Calculated properties

crystal & space group & case & method & theoretical VBM–CBM gap [eV] \\
\hline
Cd2La2CuAgP4 & Cm & on the lattice of Mg2La2CuAgP4 & HSE12 & 1.1 \\